LiAg<sub>23</sub>(PO<sub>4</sub>)<sub>8</sub> [I-4, #82] / r2SCANh / volume: 13.4 Å³ per atom
Zn<sub>3</sub>SeS<sub>2</sub> [Cc, #9], Zn antisite on the S site / the study of a defect in DD-RSH-CAM (with r2SCAN's lattice and size correction) / defect's donor level by DD-RSH-CAM, below the conduction-band bottom: 1.44 eV / defect's acceptor level by DD-RSH-CAM, above the valence-band top: 3.23 eV / defect's deepest level by DD-RSH-CAM, from the nearer band edge: 1.61 eV
ZnSnO2 [C2/m] / DFT (r2SCAN) / magnetic moment: 0.00 μB per atom
ordered CdTe<sub>0.75</sub>Se<sub>0.25</sub> [P-43m, #215], Li incorporated on the Cd sublattice / the study of a defect (r2SCAN+rVV10, against HSE06's band edges) / defect's formation energy in mid-gap, under the growth that favours it: 0.42 eV